Computed values

- dissociative ionization channel Ir(allyl)(g) + e⁻ → Ir(g) + allyl⁺(g) + 2 e⁻: PBE0-D3(BJ)//ωB97X-D3(BJ) (remark: not checked against measurements; includes a large, rough spin-orbit shift) thermochemical threshold Eth(0 K) 11.19 eV
- gas-phase DEA pathway of HfCl3(NSi2H6) with HfCl3⁻ as the ionic fragment and NSi2H6 as the neutral fragment: r2SCAN-D4//ωB97X-D3(BJ) (remark: not checked against measurements) thermochemical threshold Eth(0 K) 3.70 eV
- gas-phase electron-impact dissociative ionization e + InH2(NH3) → InH2⁺ + NH3 + 2e: PBE0-D3(BJ)//ωB97X-D3(BJ) (remark: not checked against measurements) thermochemical threshold Eth(0 K) 7.30 eV
- gas-phase dissociative electron attachment e⁻ + GeH3(OSiMe3) → GeH2(OSiMe3)⁻ + H: r2SCAN-D4//ωB97X-D3(BJ) (remark: not checked against measurements) thermochemical threshold Eth(0 K) 1.50 eV
- dissociative ionization of gaseous BCl(NH3) by electron impact to give BCl + NH3⁺ + 2 e⁻: PBE0-D3(BJ)//ωB97X-D3(BJ) (remark: not checked against measurements) thermochemical threshold Eth(0 K) 10.40 eV
- H⁻ formation from gaseous GeHCl by electron-induced ion-pair dissociation, leaving GeCl⁺: ωB97M-V//ωB97X-D3(BJ) (remark: not checked against measurements) thermochemical threshold Eth(0 K) 9.32 eV
- the gas-phase dissociative ionization e⁻ + Te(tBu)2 → Te(tBu)⁺ + tBu + 2 e⁻: PBE0-D3(BJ)//ωB97X-D3(BJ) (remark: not checked against measurements) thermochemical threshold Eth(0 K) 9.70 eV
- electron-induced heterolysis Rh(OH)3 → Rh(OH)2⁺ + OH⁻ in the gas phase: ωB97M-V//ωB97X-D3(BJ) (remark: not checked against measurements; a ground state's spin is unsure) thermochemical threshold Eth(0 K) 9.99 eV
- the gas-phase dissociative electron attachment e⁻ + SnH2(NHMe2) → SnH(NHMe2) + H⁻: CCSD(T)//ωB97X-D3(BJ) (remark: not checked against measurements) thermochemical threshold Eth(0 K) 2.07 eV
- gas-phase dissociative electron attachment e⁻ + BCl2(NHMe) → BCl2⁻ + NHMe: ωB97M-V//ωB97X-D3(BJ) (remark: not checked against measurements) thermochemical threshold Eth(0 K) 4.25 eV
- the gas-phase dissociative electron attachment e⁻ + PbCl2 → PbCl + Cl⁻: ωB97M-V//ωB97X-D3(BJ) (remark: not checked against measurements) thermochemical threshold Eth(0 K) -0.22 eV
- the gas-phase dissociative electron attachment e⁻ + AlH2(nPr) → AlH2⁻ + nPr: r2SCAN-D4//ωB97X-D3(BJ) (remark: not checked against measurements) thermochemical threshold Eth(0 K) 2.04 eV
- Cl⁻ formation from gaseous HfCl4(NH3) by electron-induced ion-pair dissociation, leaving HfCl3(NH3)⁺: r2SCAN-D4//ωB97X-D3(BJ) (remark: not checked against measurements) thermochemical threshold Eth(0 K) 7.45 eV
- gas-phase electron-impact dissociative ionization MgCl(SH) + e⁻ → Cl⁺ + Mg(SH) + 2e⁻: CCSD(T)//ωB97X-D3(BJ) (remark: not checked against measurements) thermochemical threshold Eth(0 K) 17.68 eV
- gas-phase dissociative electron attachment e⁻ + PhCN → C7H4N (SMILES N#Cc1[c]cccc1) + H⁻, parent molecule: benzonitrile: B2GP-PLYP-D3(BJ)//ωB97X-D3(BJ) (remark: not checked against measurements) thermochemical threshold Eth(0 K) 4.33 eV
- gas-phase dissociative electron attachment e⁻ + Mg(NEt2)(OH) → Mg(OH)⁻ + NEt2: PBE0-D3(BJ)//ωB97X-D3(BJ) (remark: not checked against measurements) thermochemical threshold Eth(0 K) 1.69 eV
- gas-phase dissociative electron attachment e⁻ + PO(OMe) → P(OMe) + O⁻: ωB97M-V//ωB97X-D3(BJ) (remark: not checked against measurements) thermochemical threshold Eth(0 K) 5.77 eV
- the gas-phase dissociative ionization e⁻ + TiMeCl2 → TiMeCl + Cl⁺ + 2 e⁻: CCSD(T)//ωB97X-D3(BJ) (remark: not checked against measurements) thermochemical threshold Eth(0 K) 17.80 eV
- gas-phase electron-impact dissociative ionization e + As(NH2)2 → As(NH2)⁺ + NH2 + 2e: r2SCAN-D4//ωB97X-D3(BJ) (remark: not checked against measurements) thermochemical threshold Eth(0 K) 10.30 eV
- gas-phase dissociative electron attachment e⁻ + SiMe3Et → SiMe2Et + CH3⁻: B2GP-PLYP-D3(BJ)//ωB97X-D3(BJ) (remark: not checked against measurements) thermochemical threshold Eth(0 K) 3.90 eV
- gas-phase dissociative electron attachment e⁻ + SnCl2(PMe3) → SnCl(PMe3) + Cl⁻: PBE0-D3(BJ)//ωB97X-D3(BJ) (remark: not checked against measurements) thermochemical threshold Eth(0 K) 0.46 eV
- the gas-phase ion-pair formation e⁻ + Zn(CF3)2 → Zn(CF3)⁺ + CF3⁻ + e⁻: ωB97M-V//ωB97X-D3(BJ) (remark: not checked against measurements) thermochemical threshold Eth(0 K) 9.47 eV
- gas-phase dissociative ionization e⁻ + Ta(NtBu)(NMe2)2 → Ta(NMe2)2 + NtBu⁺ (rearranged) + 2 e⁻: PBE0-D3(BJ)//ωB97X-D3(BJ) (remark: not checked against measurements) thermochemical threshold Eth(0 K) 11.82 eV
- gas-phase ion-pair formation e⁻ + RhCp(C2H4)(CO) → RhCp(C2H4)⁻ + CO⁺ + e⁻: r2SCAN-D4//ωB97X-D3(BJ) (remark: not checked against measurements) thermochemical threshold Eth(0 K) 15.22 eV